DFT results

a (10-10)-oriented ThRhAl surface [P-62m] (6.1 Å thick layer) was studied in GGA-PBEsol, where its surface energy equals 1.63 J m-2.
Within LDA, the point defect Se(Te) in B2CTe [R3m] (1/7 substitution) is found to have a DOS within ~0.4 eV of E_F of 0.198 states/eV per atom.
a (001)-oriented TiO2-II surface [Pbcn] (9.8 Å thick layer) was studied in revPBE (remark: doubtful: it includes the strain energy of another functional's geometry), where its surface energy equals 0.75 J m-2. In experiments on TiO2 (rutile, P42/mnm), the mean surface energy is 2.2 J/m² (calorimetry).
Within GGA-PBEsol, the (11-20) surface of wurtzite SiGe [P63mc] (5.9 Å film, hydrogen-capped) is found to have an E_vac − E_CBM of 2.99 eV.